First-principles data

According to evGW0@r2SCAN, InS3Sb3Te3 [Pm] has a calculated direct band gap of 0.909 eV. According to DFT-r2SCAN, H8HfSr2 [C2/m] has a V/N of 13 Å³ per atom. According to DFT (LDA), Al3Mo4Nb [P4/mmm] has a DOS within ~0.2 eV of E_F of 0.616 states/eV per atom. According to DFT-r2SCAN, Co8CrTiW2 [P3m1] has a V/N of 12 Å³ per atom.